1. KHg (space group P-1, #2), structure optimized with r2SCAN, axes chosen so that c > b > a: r2SCAN with spin–orbit coupling + Boltzmann transport with a constant mean free path (remark: the same calculation in r2SCAN missed its lab check; a component's sign depends on the scattering that is assumed; so anisotropic that a polycrystal's value can lie far from the mean) ordinary Hall coefficient R_0 in the weak-field limit at 295 K, averaged over directions (negative for electron-like carriers) 1.98 ×10⁻¹⁰ m³/C
2. LiPtIn2 (space group Fm-3m), r2SCAN structure: HSE06 + Boltzmann transport with a constant mean free path (remark: the same calculation in r2SCAN missed its lab check) weak-field ordinary Hall coefficient at 295 K 2.48 ×10⁻¹⁰ m³/C